Calculated properties

Crystal, Symmetry, Theory, Average Bader volume per Sr atom [Å3], Average Bader volume per Ni atom [Å3], Average Bader volume per Si atom [Å3]
Sr2NiSi3, Fmmm, r²SCAN, 19.2, 20.4, 24.8